Simulation summary

We ran r²SCAN+rVV10 on Si on As's site in As2Se3 (C2/m) (on the 4i site with 6 Se neighbours at a mean 2.68 Å) and found that its QTAIM charge of the Si atom with the defect in the +1 charge state is 1.78 e.
We ran r²SCAN+rVV10 on a top Si atom (originally bonded to 4 O) carrying 3 CF3COO (the surface has 3 H on its O atoms) on amorphous SiO2 with a free OH coverage of 1.4 per nm² (1.45 nm² surface cell) (remark: a state may be metastable; another bridge of the slab opens too; one patch of a glass that a learned potential made; the site is in a strained three-membered ring; the surface is metastable, as it has a lower form) and found that its QTAIM charge of the Si atom is 3.34 e, its summed ligand Bader charge is -2.55 e, its outward movement of the Si atom is 2.06 angstrom, its minimum Si-surface bond length is 1.58 angstrom and its residual coordination number of the Si atom to the surface is 1.
We ran r2SCAN on silicon in an interstitial position (Si_i) in Al7InN8 (Cm) (alloy with an ordered atomic arrangement) (remark: this charge state isn't settled) and found that its QTAIM charge of the Si atom with the defect in the 0 charge state is -0.05 e.
We ran HSE06 on Si on Mo's site in a stack of amorphous Al2O3 between Mo(110) electrodes (in the electrode's outer plane at interface 1, at a site bonded to 3 Al + 10 Mo, 8.9×10¹³ per cm²) (remark: one site in one model) and found that its silicon Bader charge is -0.77 e.
When silicon in an interstitial position (Si_i) in wurtzite cadmium sulfide is calculated with r²SCAN+rVV10, the QTAIM charge of the Si atom with the defect in the +2 charge state is 1.08 e, the QTAIM charge of the Si atom with the defect in the +1 charge state is 0.94 e and the QTAIM charge of the Si atom with the defect in the 0 charge state is 0.62 e.